Computed values

According to r2SCAN shifted to the HSE06 gap, BaMg2Ga2N4 (space group Cm) has a refractive index at 589 nm (nearly perpendicular to the ab plane) of 2.41, a refractive index at 589 nm (along b) of 2.41 and a refractive index at 589 nm (at 7° from a) of 2.44. According to r2SCAN+rVV10, BSeF (space group R3m, no. 160) has a mean Bader basin volume (B) of 4.7 Å³, a mean Bader basin volume (Se) of 26.1 Å³ and a mean Bader basin volume (F) of 16.7 Å³.